H-covered Si(001)-2×1, band of the symmetric B-H stretch of BH2 bonded to two Ge (one mode per cell) at the reacting site after the step BH3(g) + H* → BH2* + H2(g) (at a surface Ge atom next to Ge), 2.4 nm² cell by PBEsol (remark: not checked against measurements; the product may have lower forms; rough, from few k-points) → infrared intensity (per cell, summed over both in-plane directions) 2.7 km/mol